First-principles data

AMSET without the carriers' screening of phonons (r2SCAN's bands fitted to HSE06's, with spin-orbit coupling) run on CuAl5S8 thiospinel finished: AMSET-calculated hole mobility μ_h at 600 K = 4 cm²/Vs, AMSET-calculated p-type power factor maximized over carrier concentration at 600 K = 13.8 μW/(cm K²), AMSET-predicted Seebeck coefficient α at n_h = 10¹⁹ cm⁻³ and T = 600 K = 565 uV/K, figure of merit zT at 600 K and optimal hole doping, using an assumed value of κ_l = 0.64, AMSET-calculated p-type mobility at 600 K along the axis with the second-highest mobility = 4 cm²/Vs, hole POP scattering rate at 600 K (undoped crystal) = 234.5 per ps
AMSET without the carriers' screening of phonons (r2SCAN's bands fitted to HSE06's, with spin-orbit coupling) run on ZnIn2GeN4 (I-42m) finished: AMSET-calculated hole mobility μ_h at 600 K = 13 cm²/Vs, AMSET-calculated p-type power factor maximized over carrier concentration at 600 K = 21.0 μW/(cm K²), AMSET-predicted Seebeck coefficient α at n_h = 10¹⁹ cm⁻³ and T = 600 K = 487 uV/K, figure of merit zT at 600 K and optimal hole doping, using an assumed value of κ_l = 0.74, AMSET-calculated p-type mobility at 600 K along the axis with the second-highest mobility = 12 cm²/Vs, hole POP scattering rate at 600 K (undoped crystal) = 120.0 per ps
AMSET without the carriers' screening of phonons (r2SCAN's bands fitted to HSE06's, with spin-orbit coupling) run on Mg2SeS (P-4m2) finished: AMSET-calculated hole mobility μ_h at 600 K = 3 cm²/Vs, AMSET-calculated p-type power factor maximized over carrier concentration at 600 K = 9.0 μW/(cm K²), AMSET-predicted Seebeck coefficient α at n_h = 10¹⁹ cm⁻³ and T = 600 K = 534 uV/K, figure of merit zT at 600 K and optimal hole doping, using an assumed value of κ_l = 0.41, AMSET-calculated p-type mobility at 600 K along the axis with the second-highest mobility = 3 cm²/Vs, hole POP scattering rate at 600 K (undoped crystal) = 343.8 per ps
AMSET without the carriers' screening of phonons (r2SCAN's bands fitted to HSE06's, with spin-orbit coupling) run on Mg4Te3Se (Pmm2), temperature: 600, bands: hse06, carriers: holes, doping: 19 finished: AMSET-calculated hole mobility μ_h at 600 K = 7 cm²/Vs, AMSET-calculated p-type mobility at 600 K along the axis with the second-highest mobility = 4 cm²/Vs, relative contribution of polar optical phonons to hole scattering in the pure crystal at 600 K = 90 %, hole POP scattering rate at 600 K (undoped crystal) = 233.7 per ps, hole drift mobility μ computed using AMSET at a carrier density of 10¹⁹ cm⁻³ and 600 K = 5 cm²/Vs, p-type conductivity at p = 10¹⁹ cm⁻³ and 600 K (AMSET) = 8 S/cm
AMSET without the carriers' screening of phonons (r2SCAN's bands fitted to HSE06's, with spin-orbit coupling) run on TaRuSb (F-43m) finished: AMSET-calculated hole mobility μ_h at 600 K = 35 cm²/Vs, AMSET-calculated p-type power factor maximized over carrier concentration at 600 K = 74.3 μW/(cm K²), AMSET-predicted Seebeck coefficient α at n_h = 10¹⁹ cm⁻³ and T = 600 K = 482 uV/K, figure of merit zT at 600 K and optimal hole doping, using an assumed value of κ_l = 1.55, AMSET-calculated p-type mobility at 600 K along the axis with the second-highest mobility = 35 cm²/Vs, hole POP scattering rate at 600 K (undoped crystal) = 64.5 per ps
AMSET without the carriers' screening of phonons (r2SCAN's bands fitted to HSE06's, with spin-orbit coupling) run on RbK2Au3P2 (R-3m) finished: AMSET-calculated hole mobility μ_h at 600 K = 9 cm²/Vs, AMSET-calculated p-type power factor maximized over carrier concentration at 600 K = 8.6 μW/(cm K²), AMSET-predicted Seebeck coefficient α at n_h = 10¹⁹ cm⁻³ and T = 600 K = 397 uV/K, figure of merit zT at 600 K and optimal hole doping, using an assumed value of κ_l = 0.35, AMSET-calculated p-type mobility at 600 K along the axis with the second-highest mobility = 11 cm²/Vs, hole POP scattering rate at 600 K (undoped crystal) = 239.7 per ps
AMSET without the carriers' screening of phonons (r2SCAN's bands fitted to HSE06's, with spin-orbit coupling) run on Cu2InGaTe4 (I-4) finished: AMSET-calculated hole mobility μ_h at 600 K = 103 cm²/Vs, AMSET-calculated p-type power factor maximized over carrier concentration at 600 K = 27.0 μW/(cm K²), AMSET-predicted Seebeck coefficient α at n_h = 10¹⁹ cm⁻³ and T = 600 K = 346 uV/K, figure of merit zT at 600 K and optimal hole doping, using an assumed value of κ_l = 0.94, AMSET-calculated p-type mobility at 600 K along the axis with the second-highest mobility = 96 cm²/Vs, hole POP scattering rate at 600 K (undoped crystal) = 34.8 per ps
AMSET without the carriers' screening of phonons (r2SCAN's bands fitted to HSE06's, with spin-orbit coupling) run on MgHgTe2 (I-42d), temperature: 600, bands: hse06, carriers: holes, doping: 19 finished: AMSET-calculated hole mobility μ_h at 600 K = 12 cm²/Vs, AMSET-calculated p-type mobility at 600 K along the axis with the second-highest mobility = 11 cm²/Vs, relative contribution of polar optical phonons to hole scattering in the pure crystal at 600 K = 96 %, hole POP scattering rate at 600 K (undoped crystal) = 210.6 per ps, hole drift mobility μ computed using AMSET at a carrier density of 10¹⁹ cm⁻³ and 600 K = 11 cm²/Vs, p-type conductivity at p = 10¹⁹ cm⁻³ and 600 K (AMSET) = 18 S/cm
AMSET without the carriers' screening of phonons (r2SCAN's bands fitted to HSE06's, with spin-orbit coupling) run on BeZnSi2P4 (I-4), temperature: 600, bands: hse06, carriers: holes, doping: 19 finished: AMSET-calculated hole mobility μ_h at 600 K = 99 cm²/Vs, AMSET-calculated p-type mobility at 600 K along the axis with the second-highest mobility = 97 cm²/Vs, relative contribution of polar optical phonons to hole scattering in the pure crystal at 600 K = 80 %, hole POP scattering rate at 600 K (undoped crystal) = 27.2 per ps, hole drift mobility μ computed using AMSET at a carrier density of 10¹⁹ cm⁻³ and 600 K = 53 cm²/Vs, p-type conductivity at p = 10¹⁹ cm⁻³ and 600 K (AMSET) = 85 S/cm
AMSET, without screening, in r2SCAN with spin-orbit coupling run on CaPb3Te4 (Cmmm), temperature: 600, carriers: holes, doping: 19 finished: AMSET-calculated hole mobility μ_h at 600 K = 38 cm²/Vs, AMSET-predicted Seebeck coefficient α at n_h = 10¹⁹ cm⁻³ and T = 600 K = 276 uV/K, AMSET-calculated p-type power factor maximized over carrier concentration at 600 K = 9.8 μW/(cm K²)
AMSET without the carriers' screening of phonons (r2SCAN's bands fitted to HSE06's, with spin-orbit coupling) run on Be2PN3 (Cmc2_1) finished: AMSET-calculated hole mobility μ_h at 600 K = 23 cm²/Vs, AMSET-calculated p-type power factor maximized over carrier concentration at 600 K = 10.8 μW/(cm K²), AMSET-predicted Seebeck coefficient α at n_h = 10¹⁹ cm⁻³ and T = 600 K = 415 uV/K, figure of merit zT at 600 K and optimal hole doping, using an assumed value of κ_l = 0.44, AMSET-calculated p-type mobility at 600 K along the axis with the second-highest mobility = 22 cm²/Vs, hole POP scattering rate at 600 K (undoped crystal) = 64.7 per ps
AMSET without the carriers' screening of phonons (r2SCAN's bands fitted to HSE06's, with spin-orbit coupling) run on Cu2In2Te3S (C2) finished: AMSET-calculated hole mobility μ_h at 600 K = 57 cm²/Vs, AMSET-calculated p-type power factor maximized over carrier concentration at 600 K = 22.2 μW/(cm K²), AMSET-predicted Seebeck coefficient α at n_h = 10¹⁹ cm⁻³ and T = 600 K = 359 uV/K, figure of merit zT at 600 K and optimal hole doping, using an assumed value of κ_l = 0.74, AMSET-calculated p-type mobility at 600 K along the axis with the second-highest mobility = 54 cm²/Vs, hole POP scattering rate at 600 K (undoped crystal) = 49.7 per ps
AMSET, without screening, in r2SCAN with spin-orbit coupling run on Tl2P2S6 (Immm), temperature: 600, carriers: holes, doping: 19 finished: AMSET-calculated hole mobility μ_h at 600 K = 1 cm²/Vs, AMSET-predicted Seebeck coefficient α at n_h = 10¹⁹ cm⁻³ and T = 600 K = 548 uV/K, AMSET-calculated p-type power factor maximized over carrier concentration at 600 K = 3.0 μW/(cm K²)
AMSET without the carriers' screening of phonons (r2SCAN's bands fitted to HSE06's, with spin-orbit coupling) run on MgCdZn2Te4 (I-42m) finished: AMSET-calculated hole mobility μ_h at 600 K = 20 cm²/Vs, AMSET-calculated p-type power factor maximized over carrier concentration at 600 K = 11.4 μW/(cm K²), AMSET-predicted Seebeck coefficient α at n_h = 10¹⁹ cm⁻³ and T = 600 K = 389 uV/K, figure of merit zT at 600 K and optimal hole doping, using an assumed value of κ_l = 0.48, AMSET-calculated p-type mobility at 600 K along the axis with the second-highest mobility = 20 cm²/Vs, hole POP scattering rate at 600 K (undoped crystal) = 126.0 per ps
AMSET without the carriers' screening of phonons (r2SCAN's bands fitted to HSE06's, with spin-orbit coupling) run on Al2BiAs (I-42d) finished: AMSET-calculated hole mobility μ_h at 600 K = 95 cm²/Vs, AMSET-predicted Seebeck coefficient α at n_h = 10¹⁹ cm⁻³ and T = 600 K = 360 uV/K, figure of merit zT at 600 K and optimal hole doping, using an assumed value of κ_l = 0.91, AMSET-calculated p-type mobility at 600 K along the axis with the second-highest mobility = 88 cm²/Vs, hole POP scattering rate at 600 K (undoped crystal) = 30.9 per ps, relative contribution of polar optical phonons to hole scattering in the pure crystal at 600 K = 87 %
AMSET without the carriers' screening of phonons (r2SCAN's bands fitted to HSE06's, with spin-orbit coupling) run on chalcopyrite BeSiAs2 finished: AMSET-calculated hole mobility μ_h at 600 K = 195 cm²/Vs, AMSET-calculated p-type power factor maximized over carrier concentration at 600 K = 44.4 μW/(cm K²), AMSET-predicted Seebeck coefficient α at n_h = 10¹⁹ cm⁻³ and T = 600 K = 373 uV/K, figure of merit zT at 600 K and optimal hole doping, using an assumed value of κ_l = 1.20, AMSET-calculated p-type mobility at 600 K along the axis with the second-highest mobility = 195 cm²/Vs, hole POP scattering rate at 600 K (undoped crystal) = 16.9 per ps
AMSET without the carriers' screening of phonons (r2SCAN's bands fitted to HSE06's, with spin-orbit coupling) run on AgZnGaS3 (C222_1), temperature: 600, bands: hse06, carriers: holes, doping: 19 finished: AMSET-calculated hole mobility μ_h at 600 K = 4 cm²/Vs, AMSET-calculated p-type mobility at 600 K along the axis with the second-highest mobility = 5 cm²/Vs, relative contribution of polar optical phonons to hole scattering in the pure crystal at 600 K = 94 %, hole POP scattering rate at 600 K (undoped crystal) = 233.7 per ps, hole drift mobility μ computed using AMSET at a carrier density of 10¹⁹ cm⁻³ and 600 K = 4 cm²/Vs, p-type conductivity at p = 10¹⁹ cm⁻³ and 600 K (AMSET) = 6 S/cm
AMSET without the carriers' screening of phonons (r2SCAN's bands fitted to HSE06's, with spin-orbit coupling) run on chalcopyrite MgSiAs2 (I-42d) finished: AMSET-calculated hole mobility μ_h at 600 K = 65 cm²/Vs, AMSET-calculated p-type power factor maximized over carrier concentration at 600 K = 18.7 μW/(cm K²), AMSET-predicted Seebeck coefficient α at n_h = 10¹⁹ cm⁻³ and T = 600 K = 329 uV/K, figure of merit zT at 600 K and optimal hole doping, using an assumed value of κ_l = 0.54, AMSET-calculated p-type mobility at 600 K along the axis with the second-highest mobility = 53 cm²/Vs, hole POP scattering rate at 600 K (undoped crystal) = 47.4 per ps
AMSET without the carriers' screening of phonons (r2SCAN's bands fitted to HSE06's, with spin-orbit coupling) run on ZrSe2 (P-3m1) finished: AMSET-calculated hole mobility μ_h at 600 K = 25 cm²/Vs, AMSET-calculated p-type power factor maximized over carrier concentration at 600 K = 8.3 μW/(cm K²), AMSET-predicted Seebeck coefficient α at n_h = 10¹⁹ cm⁻³ and T = 600 K = 292 uV/K, figure of merit zT at 600 K and optimal hole doping, using an assumed value of κ_l = 0.29, AMSET-calculated p-type mobility at 600 K along the axis with the second-highest mobility = 13 cm²/Vs, hole POP scattering rate at 600 K (undoped crystal) = 172.5 per ps
AMSET without the carriers' screening of phonons (r2SCAN's bands fitted to HSE06's, with spin-orbit coupling) run on MgCd7O8 (P3m1) finished: AMSET-calculated hole mobility μ_h at 600 K = 3 cm²/Vs, AMSET-calculated p-type power factor maximized over carrier concentration at 600 K = 6.2 μW/(cm K²), AMSET-predicted Seebeck coefficient α at n_h = 10¹⁹ cm⁻³ and T = 600 K = 514 uV/K, figure of merit zT at 600 K and optimal hole doping, using an assumed value of κ_l = 0.30, AMSET-calculated p-type mobility at 600 K along the axis with the second-highest mobility = 3 cm²/Vs, hole POP scattering rate at 600 K (undoped crystal) = 245.8 per ps
AMSET without the carriers' screening of phonons (r2SCAN's bands fitted to HSE06's, with spin-orbit coupling) run on chalcopyrite CuGaTe2 (I-42d) finished: AMSET-calculated hole mobility μ_h at 600 K = 106 cm²/Vs, AMSET-calculated p-type power factor maximized over carrier concentration at 600 K = 29.3 μW/(cm K²), AMSET-predicted Seebeck coefficient α at n_h = 10¹⁹ cm⁻³ and T = 600 K = 350 uV/K, figure of merit zT at 600 K and optimal hole doping, using an assumed value of κ_l = 0.96, AMSET-calculated p-type mobility at 600 K along the axis with the second-highest mobility = 103 cm²/Vs, hole POP scattering rate at 600 K (undoped crystal) = 32.8 per ps
AMSET without the carriers' screening of phonons (r2SCAN's bands fitted to HSE06's, with spin-orbit coupling) run on Sr3ThSe7 (Imm2) finished: AMSET-calculated hole mobility μ_h at 600 K = 2 cm²/Vs, AMSET-calculated p-type power factor maximized over carrier concentration at 600 K = 2.3 μW/(cm K²), AMSET-predicted Seebeck coefficient α at n_h = 10¹⁹ cm⁻³ and T = 600 K = 444 uV/K, figure of merit zT at 600 K and optimal hole doping, using an assumed value of κ_l = 0.13, AMSET-calculated p-type mobility at 600 K along the axis with the second-highest mobility = 2 cm²/Vs, hole POP scattering rate at 600 K (undoped crystal) = 533.6 per ps
AMSET without the carriers' screening of phonons (r2SCAN's bands fitted to HSE06's, with spin-orbit coupling) run on Sr5Sn2P6 (Pbam) finished: AMSET-calculated hole mobility μ_h at 600 K = 15 cm²/Vs, AMSET-calculated p-type power factor maximized over carrier concentration at 600 K = 8.3 μW/(cm K²), AMSET-predicted Seebeck coefficient α at n_h = 10¹⁹ cm⁻³ and T = 600 K = 403 uV/K, figure of merit zT at 600 K and optimal hole doping, using an assumed value of κ_l = 0.43, AMSET-calculated p-type mobility at 600 K along the axis with the second-highest mobility = 4 cm²/Vs, hole POP scattering rate at 600 K (undoped crystal) = 167.6 per ps